DFT results

hexagonal intermetallic TiAuZn4 (P6/mmm); HSE06; average DOS within approximately ±0.2 eV of the Fermi level: 0.398 states/eV per atom
orthorhombic intermetallic La5Ga (Cmmm); r2SCAN; average DOS within approximately ±0.2 eV of the Fermi level: 1.195 states/eV per atom; direction-averaged Drude plasma frequency: 3.545 eV; (ρλ)_avg over directions: 15.79 10⁻¹⁶ Ω m²
Cu5Al (P-62m); r2SCAN; average DOS within approximately ±0.2 eV of the Fermi level: 0.277 states/eV per atom; direction-averaged Drude plasma frequency: 8.018 eV; in-plane Drude plasma frequency: 7.585 eV; c-axis Drude plasma frequency: 8.821 eV; (ρλ)_avg over directions: 8.200 10⁻¹⁶ Ω m²; in-plane ρλ product: 9.032 10⁻¹⁶ Ω m²
orthorhombic intermetallic SrIrZn (Imma); revTPSS; average DOS within approximately ±0.2 eV of the Fermi level: 0.658 states/eV per atom
tetragonal intermetallic MgHfAu4Zn2 (P4/mmm); PBEsol; average DOS within approximately ±0.2 eV of the Fermi level: 0.371 states/eV per atom; polycrystalline shear modulus in the Voigt-Reuss-Hill approximation: 26.60 GPa; E_VRH: 74.63 GPa; elastic tensor component C11: 176.6 GPa; elastic tensor component C12: 86.77 GPa; elastic tensor component C13: 120.8 GPa
V2SSeTe2 (R3m), on the lattice of Zr2SSeTe2; LDA; average DOS within approximately ±0.2 eV of the Fermi level: 0.576 states/eV per atom; spin polarisation near the Fermi level: 78.41 %; maximum spin magnetic moment on a single atom: 1.367 Bohr magnetons
tetragonal intermetallic AgCuZn2 (I-4m2); HISS+SOC; average DOS within approximately ±0.2 eV of the Fermi level: 0.202 states/eV per atom; mean magnitude of the group velocity on the Fermi surface: 14.12 10⁵ m/s
tetragonal ZnZr3N4 (zinc zirconium nitride) (I4/mmm); OFR2; average DOS within approximately ±0.2 eV of the Fermi level: 0.239 states/eV per atom